First-principles data

Calculations on ScCoBi (F-43m) with DFT (r2SCAN) yield a formation energy per atom of -0.34 eV per atom.

With DFT (PBE), we obtain for orthorhombic BiLi2K (#59) a formation energy per atom of -0.50 eV per atom.

Calculations on trigonal CrNa3F6 (#163) with r2SCAN+U yield a formation energy per atom of -3.07 eV per atom.

With r2SCAN+U+rVV10, we obtain for triclinic TiMnBr5 (#2) a formation energy per atom of -1.35 eV per atom.

Calculations on LaCo3Ga2 (P6/mmm) with DFT (r2SCAN) yield a formation energy per atom of -0.23 eV per atom.

Calculations on orthorhombic Zn2BaSb2 (#62) with HSEsol yield a formation energy per atom of -0.66 eV per atom.

With DFT (r2SCAN), we obtain for Ac3HfAs5 (P63/mcm) a formation energy per atom of -1.43 eV per atom.

Calculations on monoclinic Al2GaIn3O9 (#8) with DFT (r2SCAN) yield a formation energy per atom of -2.34 eV per atom.

With DFT (r2SCAN), we obtain for orthorhombic Al2NiCaH2 (#59) (nonmagnetic calculation) a formation energy per atom of -0.43 eV per atom.

Calculations on tetragonal TiDyGe (#129) with DFT (PBE) yield a formation energy per atom of -0.69 eV per atom.

Calculations on monoclinic Lu2GeO5 (#15) with hybrid DFT (HSE06) yield a formation energy per atom of -3.00 eV per atom.

With DFT (r2SCAN), we obtain for CaCu3Ni4O12 (Im-3) (no spin) a formation energy per atom of -1.12 eV per atom.

With DFT (r2SCAN), we obtain for orthorhombic Pt3Pd2NiFe2 (#47) a formation energy per atom of -0.23 eV per atom.

With r2SCAN+D4, we obtain for Pt(IO3)2 (P-1) a formation energy per atom of -0.27 eV per atom.

With DFT (PBE), we obtain for Heusler AlVCo2 a formation energy per atom of -0.42 eV per atom.

Calculations on tetragonal Ga4CsAs3S2 (#115) with r2SCAN+rVV10 yield a formation energy per atom of -0.72 eV per atom.

With DFT (r2SCAN), we obtain for cubic PtLi (#227) a formation energy per atom of -0.42 eV per atom.

Calculations on tetragonal CuAgBr2 (#129) with r2SCAN+rVV10 yield a formation energy per atom of -0.32 eV per atom.

Calculations on cubic AlRuVNb (#216) with DFT (PBE) yield a formation energy per atom of -0.36 eV per atom.

Calculations on hexagonal CdAg4Ba (#187) with DFT (r2SCAN) yield a formation energy per atom of -0.19 eV per atom.

With DFT (r2SCAN), we obtain for trigonal Rh2SrAs2 (#154) a formation energy per atom of -0.89 eV per atom.

Calculations on triclinic AuCu2LiF8 (#2) with DFT (r2SCAN) yield a formation energy per atom of -1.85 eV per atom.

With r2SCANh, we obtain for orthorhombic ZnNaN (#31) a formation energy per atom of -0.12 eV per atom.

Calculations on W3P (Pm-3n) (no spin) with DFT (r2SCAN) yield a formation energy per atom of 0.25 eV per atom.

Calculations on hexagonal ZnLiP (#186) with r2SCAN+rVV10 yield a formation energy per atom of -0.61 eV per atom.

Calculations on Mn2Fe3Co (P4mm) with DFT (r2SCAN) yield a formation energy per atom of -0.05 eV per atom.

With r2SCAN+U, we obtain for tetragonal TiCoPb2O6 (#107) a formation energy per atom of -1.76 eV per atom.

Calculations on RbLiBe2H6 (C2) with DFT (r2SCAN) yield a formation energy per atom of -0.29 eV per atom.

With hybrid DFT (HSE06), we obtain for monoclinic Nb3Ra2RbO10 (#8) a formation energy per atom of -2.77 eV per atom.

With DFT (r2SCAN), we obtain for ScPt2Sn2 (P-3m1) a formation energy per atom of -0.78 eV per atom.

With DFT (r2SCAN), we obtain for rhombohedral ordered Ba0.5Sr0.5S (#166) a formation energy per atom of -2.43 eV per atom.

With r2SCAN+rVV10, we obtain for rhombohedral AgLi4I5 (#160) a formation energy per atom of -1.06 eV per atom.